| compound | symmetry | functional | result |
|---|---|---|---|
| ZnCd2HgS4 | P-42m | PET-OMat-S (machine-learned potential) | Hill-averaged shear modulus G_H 20.88 GPa; aggregate Young's modulus Y (VRH) 55.66 GPa; highest zone-center phonon frequency of the computed cell 280.0 cm-1; mixing enthalpy with respect to P-43m Cd3HgS4 and P-43m Zn3HgS4 4.805 meV per atom; VRH Poisson's ratio 0.333; speed of sound (longitudinal, polycrystalline) 4.007 km s⁻¹ |
| MgZrIrCo | F-43m | MACE-MPA-0 (machine-learned potential) | Hill-averaged shear modulus G_H 58.69 GPa; aggregate Young's modulus Y (VRH) 154.7 GPa; C11 194.7 GPa; C12 114.8 GPa; C44 75.95 GPa; VRH Poisson's ratio 0.318 |
| Ir2SnPb3 | Pn-3m | hybrid DFT (HSE06) | Hill-averaged shear modulus G_H 29.13 GPa; aggregate Young's modulus Y (VRH) 80.09 GPa; highest zone-center phonon frequency of the computed cell 138.6 cm-1; mixing enthalpy with respect to Fm-3m IrSn2 and Fm-3m IrPb2 25.95 meV per atom; VRH Poisson's ratio 0.375; speed of sound (longitudinal, polycrystalline) 3.302 km s⁻¹ |
| Cs3RbPd2Te4 | C2 | PET-OMat-S (machine-learned potential) | Hill-averaged shear modulus G_H 7.74 GPa; aggregate Young's modulus Y (VRH) 20.70 GPa; highest zone-center phonon frequency of the computed cell 186.1 cm-1; mixing enthalpy with respect to Immm Cs2PdTe2 and Immm Rb2PdTe2 2.639 meV per atom; VRH Poisson's ratio 0.337; speed of sound (longitudinal, polycrystalline) 2.471 km s⁻¹ |
| TaAgPtPd | I-4m2 | SevenNet-0 (machine-learned potential) | Hill-averaged shear modulus G_H 56.65 GPa; aggregate Young's modulus Y (VRH) 157.4 GPa; C11 283.5 GPa; C12 226.5 GPa; C13 206.0 GPa; C33 285.2 GPa |
| MgCdPbSiPAs3 | P1 | DFT-PBEsol | Hill-averaged shear modulus G_H 24.21 GPa; aggregate Young's modulus Y (VRH) 63.58 GPa; highest zone-center phonon frequency of the computed cell 435.4 cm-1; mixing enthalpy with respect to P1 Mg2PbSiPAs3 and P1 Cd2PbSiPAs3 -0.651 meV per atom; VRH Poisson's ratio 0.313; speed of sound (longitudinal, polycrystalline) 4.173 km s⁻¹ |
| GaAlO3 | R-3 | DFT (r2SCAN) | Hill-averaged shear modulus G_H 129.2 GPa; aggregate Young's modulus Y (VRH) 329.9 GPa; C11 455.1 GPa; C12 174.7 GPa; C13 130.8 GPa |
| KRhTe2 | R-3m | DFT-PBEsol | Hill-averaged shear modulus G_H 23.48 GPa; aggregate Young's modulus Y (VRH) 59.93 GPa; C11 104.0 GPa; C12 32.68 GPa; C13 26.74 GPa |
| NbIrAl2 | P4/mmm | PET-OMAD-S (machine-learned potential) | Hill-averaged shear modulus G_H 88.68 GPa; aggregate Young's modulus Y (VRH) 228.2 GPa; C11 303.1 GPa; C12 110.7 GPa; C13 137.7 GPa; C33 230.1 GPa |
| PbCd3Se4 | I-42m | SevenNet-0+D3(BJ) (machine-learned potential) | Hill-averaged shear modulus G_H 6.56 GPa; aggregate Young's modulus Y (VRH) 18.55 GPa; C11 42.85 GPa; C12 32.15 GPa; C13 32.99 GPa; C33 41.32 GPa |
| Mg2Cd2Se2TeS | P1 | SevenNet-0+D3(BJ) (machine-learned potential) | Hill-averaged shear modulus G_H 12.57 GPa; aggregate Young's modulus Y (VRH) 34.64 GPa; highest zone-center phonon frequency of the computed cell 325.1 cm-1; VRH Poisson's ratio 0.378; speed of sound (longitudinal, polycrystalline) 3.795 km s⁻¹; S-wave velocity of the polycrystalline material 1.682 km s⁻¹ |
| Ag4PbSiS6 | Cm | MACE-MPA-0 (machine-learned potential) | Hill-averaged shear modulus G_H 9.98 GPa; aggregate Young's modulus Y (VRH) 27.84 GPa; highest zone-center phonon frequency of the computed cell 468.2 cm-1; mixing enthalpy with respect to Cmc21 Ag2PbS3 and Cmc21 Ag2SiS3 -1.159 meV per atom; VRH Poisson's ratio 0.395; speed of sound (longitudinal, polycrystalline) 3.416 km s⁻¹ |
| AgHg2GaSe2S2 | Fmm2 | PET-OMAD-S (machine-learned potential) | Hill-averaged shear modulus G_H 16.36 GPa; aggregate Young's modulus Y (VRH) 44.81 GPa; highest zone-center phonon frequency of the computed cell 311.7 cm-1; mixing enthalpy with respect to I-42m AgHg2GaSe4 and I-42m AgHg2GaS4 5.208 meV per atom; VRH Poisson's ratio 0.370; speed of sound (longitudinal, polycrystalline) 3.430 km s⁻¹ |
| Ta4RhCu | Cmmm | MACE-MPA-0 (machine-learned potential) | Hill-averaged shear modulus G_H 37.12 GPa; aggregate Young's modulus Y (VRH) 104.8 GPa; VRH Poisson's ratio 0.412; speed of sound (longitudinal, polycrystalline) 4.070 km s⁻¹; S-wave velocity of the polycrystalline material 1.575 km s⁻¹; θ_D^el 209.0 K |
| Cu2CdIn2Se5 | Cm | MACE-MPA-0+D3(BJ) (machine-learned potential) | Hill-averaged shear modulus G_H 16.30 GPa; aggregate Young's modulus Y (VRH) 44.62 GPa; VRH Poisson's ratio 0.369; speed of sound (longitudinal, polycrystalline) 3.712 km s⁻¹; S-wave velocity of the polycrystalline material 1.693 km s⁻¹; θ_D^el 193.7 K |
| Bi4Se4IBr2Cl | Cm | SevenNet-l3i5+D3(BJ) (machine-learned potential) | Hill-averaged shear modulus G_H 8.33 GPa; aggregate Young's modulus Y (VRH) 21.92 GPa; highest zone-center phonon frequency of the computed cell 172.8 cm-1; mixing enthalpy with respect to Pm Bi2Se2IBr and Pm Bi2Se2BrCl 4.528 meV per atom; VRH Poisson's ratio 0.316 |